Task: estimate the DFT (PBEsol) result for Na2ZrSeO6 (No. 148) (-1% biaxial strain in the (0001) plane).
Answer: strain-induced change in total energy 2.316 meV per atom and mean in-plane stress σ∥ (positive = tensile) -3.090 GPa

Q: What does DFT (PBEsol) give for pyrite-type PbO2 (+1% biaxial strain in the (001) plane, other dimensions held)?
A: The strain-induced change in total energy is 2.196 meV per atom and the mean in-plane stress σ∥ (positive = tensile) is 3.162 GPa.

Q: What does DFT (PBEsol) give for ReSTe (No. 216) (+2% biaxial strain in the (111) plane)?
A: The strain-induced change in total energy is 7.865 meV per atom and the mean in-plane stress σ∥ (positive = tensile) is 2.942 GPa.

Task: estimate the HSE06 hybrid DFT result for B2 MnPd (Pm-3m) (+1.2% biaxial strain in the (001) plane) (remark: not the ground state; doubtful).
Answer: strain-induced change in total energy -6.427 meV per atom

Q: What does SevenNet-l3i5 (machine-learned potential) give for tetragonal AgInSe2 (+2.4% uniaxial strain along [001], other dimensions held)?
A: The strain-induced change in total energy is 2.785 meV per atom and the uniaxial stress (tension positive) is 1.268 GPa.

Q: What does DFT (PBEsol) give for Cs3RbSn4Bi4 (No. 8) (-1.5% uniaxial strain along [001])?
A: The strain-induced change in total energy is 0.761 meV per atom and the uniaxial stress (tension positive) is -0.387 GPa.

Task: estimate the PET-MAD-S 1.6 (machine-learned potential) result for Zr6MoWN12 (No. 8) (+0.5% uniaxial strain along [010]).
Answer: strain-induced change in total energy 0.340 meV per atom and uniaxial stress (tension positive) 1.711 GPa

Q: What does r²SCAN+rVV10 give for Cu2CrSe4 (No. 121) (+1% uniaxial strain along [001])?
A: The strain-induced change in total energy is 0.167 meV per atom and the uniaxial stress (tension positive) is 0.311 GPa.

Task: estimate the MACE-MPA-0 (machine-learned potential) result for La3In2Ga (P-3m1) (+1.6% biaxial strain in the (11-20) plane).
Answer: strain-induced change in total energy 3.721 meV per atom and mean in-plane stress σ∥ (positive = tensile) 1.208 GPa

Task: estimate the GFN1-xTB (tight binding) result for ZrSe3 (No. 11) (+3% biaxial strain in the (001) plane, other dimensions held).
Answer: strain-induced change in total energy 15.62 meV per atom and mean in-plane stress σ∥ (positive = tensile) 3.498 GPa

Q: What does DFT (PBEsol) give for a 2D sheet of SnS2 (+2% biaxial strain in its plane)?
A: The strain-induced change in total energy is 8.190 meV per atom and the average in-plane stress σ2D (+ tensile, − compressive) is 1.633 N/m.

Task: estimate the SevenNet-l3i5 (machine-learned potential) result for tetragonal PdS (+1.2% uniaxial strain along [100]).
Answer: strain-induced change in total energy 0.478 meV per atom and uniaxial stress (tension positive) 0.728 GPa

Task: estimate the rVV10 result for chloranil (C6Cl4O2) (+4.5% biaxial strain in the (001) plane, other dimensions held).
Answer: strain-induced change in total energy 4.982 meV per atom and mean in-plane stress σ∥ (positive = tensile) 0.887 GPa

Task: estimate the r2SCAN meta-GGA result for Cu3AsS4 (P-43m) (+3% uniaxial strain along [001], other dimensions held) (remark: doubtful).
Answer: strain-induced change in total energy 4.938 meV per atom

Q: What does PET-OMat-S (machine-learned potential) give for B2 CoSi (-1% uniaxial strain along [111])?
A: The strain-induced change in total energy is 0.793 meV per atom and the uniaxial stress (tension positive) is -2.356 GPa.

Q: What does PET-OMAD-S (machine-learned potential) give for Hf7AlC2N2 (Pmm2) (-1.5% biaxial strain in the (001) plane)?
A: The strain-induced change in total energy is 8.787 meV per atom and the mean in-plane stress σ∥ (positive = tensile) is -6.355 GPa.

Q: What does DFT (PBEsol) give for Ag3AsS4 (No. 31) (+2% biaxial strain in the (100) plane)?
A: The strain-induced change in total energy is 4.588 meV per atom and the mean in-plane stress σ∥ (positive = tensile) is 1.722 GPa.

Task: estimate the PET-OMat-S (machine-learned potential) result for Mo4AlGeC2 (No. 187) (+2.4% biaxial strain in the (10-10) plane, other dimensions held).
Answer: strain-induced change in total energy 18.98 meV per atom and mean in-plane stress σ∥ (positive = tensile) 8.787 GPa

Task: estimate the PET-OMat-S (machine-learned potential) result for Ta7W (No. 12) (+2.25% shear strain between [010] and [001]).
Answer: strain-induced change in total energy 1.289 meV per atom and shear component of the stress tensor 0.988 GPa

Task: estimate the DFT (PBEsol) result for ZnNbF6 (No. 225) (-0.5% biaxial strain in the (001) plane).
Answer: strain-induced change in total energy 0.780 meV per atom and mean in-plane stress σ∥ (positive = tensile) -1.124 GPa

Task: estimate the r²SCAN+D3(BJ) result for Hf2Zr2Se7Te (No. 8) (-1% uniaxial strain along [001]).
Answer: strain-induced change in total energy 0.896 meV per atom and uniaxial stress (tension positive) -1.089 GPa

Task: estimate the r²SCAN-L result for zircon-type HfSiO4 (+0.5% biaxial strain in the (001) plane).
Answer: strain-induced change in total energy 0.498 meV per atom and mean in-plane stress σ∥ (positive = tensile) 2.051 GPa

Task: estimate the modified Tersoff (force field) result for open-framework Si (Si24) (Cmcm) (-0.8% uniaxial strain along [001]).
Answer: strain-induced change in total energy 0.505 meV per atom and uniaxial stress (tension positive) -0.897 GPa

Q: What does DFT (PBEsol) give for rhombohedral LaAlO3 (No. 167) (-1% biaxial strain in the (10-10) plane)?
A: The strain-induced change in total energy is 2.686 meV per atom and the mean in-plane stress σ∥ (positive = tensile) is -4.106 GPa.

Q: What does MACE-MPA-0 (machine-learned potential) give for Sr2PtCoSi2 (No. 115) (+1.6% biaxial strain in the (001) plane, other dimensions held) (remark: doubtful: it relaxed to a cell whose proportions differ from the given one's by over 8%)?
A: The strain-induced change in total energy is 4.016 meV per atom and the mean in-plane stress σ∥ (positive = tensile) is 1.635 GPa.

Q: What does HISS give for TaWMo4CuIr (No. 25) (+2% biaxial strain in the (010) plane)?
A: The strain-induced change in total energy is 22.00 meV per atom and the mean in-plane stress σ∥ (positive = tensile) is 11.20 GPa.

Q: What does r2SCAN meta-GGA give for Rh6PdCu (No. 12) (+1.5% biaxial strain in the (001) plane, other dimensions held) (remark: doubtful)?
A: The strain-induced change in total energy is 10.70 meV per atom.

Q: What does rev-vdW-DF2 give for SiBi4Te7 (No. 164) (-1.5% biaxial strain in the (0001) plane)?
A: The strain-induced change in total energy is 3.103 meV per atom and the mean in-plane stress σ∥ (positive = tensile) is -1.017 GPa.

Task: estimate the SevenNet-0 (machine-learned potential) result for MAX-phase Ti2GaC (-1.5% biaxial strain in the (11-20) plane).
Answer: strain-induced change in total energy 4.860 meV per atom and mean in-plane stress σ∥ (positive = tensile) -3.786 GPa

Q: What does MACE-MPA-0 (machine-learned potential) give for Sc2Pd3Ag (No. 99) (-1% biaxial strain in the (001) plane)?
A: The strain-induced change in total energy is 1.470 meV per atom and the mean in-plane stress σ∥ (positive = tensile) is -1.335 GPa.

Task: estimate the PET-MAD-S 1.6 (machine-learned potential) result for rhombohedral BaBiO3 (No. 148) (+3.6% shear strain between [0001] and [11-20]).
Answer: strain-induced change in total energy 2.457 meV per atom and shear component of the stress tensor 1.513 GPa

Q: What does MACE-MPA-0 (machine-learned potential) give for RuCo5Cu2 (P-6m2) (+2.25% shear strain between [11-20] and [0001])?
A: The strain-induced change in total energy is 1.214 meV per atom and the shear component of the stress tensor is 1.467 GPa.